Computed values

- Zr$_{3}$Nb$_{2}$MoN$_{6}$ in P$\bar{6}$m2, hexagonal, neutral molybdenum monovacancy, 48-site supercell, all Δμ = 0 relative to the elemental phases: r2SCAN+SOC (remark: doubtful: it includes the strain energy of another functional's geometry) defect formation energy 0.66 eV